Calculated properties

Q: What does PBEsol ΔSCF on r2SCAN+rVV10 geometries give for an O atom (in CHO2; bonded to C, and to Ga of the surface; one of 2 alike) of reacted HCOOH (split into CHO2 (on Ga) and H (on O)) on pristine β-Ga$_2$O$_3$(010) (coverage 0.73 per nm²) (remark: not checked against measurements; the surface is metastable, as it has a lower form; other products may be lower)?
A: The O 1s core-level shift (CLS) from the line of O bound to C in gas-phase HCOOH is -0.05 eV.

Q: What does r2SCAN ΔSCF on HSE06 geometries give for an O atom (bonded to 3 Al at 1.75 to 1.92 Å; 2.6 Å from the defect's centre; 2.8 Å into the amorphous Al2O3 from the interface at the Ga face (0001) of GaN) at an O vacancy with added 2 F (charge 0; 0.7 Å into the amorphous Al2O3 from the interface at the Ga face (0001) of GaN) in a stack of Al$_2$O$_3$ on (0001) GaN (remark: atoms' shifts narrowly missed their lab check; one small model of the interface; the glass has partly ordered)?
A: The O 1s BE shift vs. the same atom without the defect is -0.44 eV.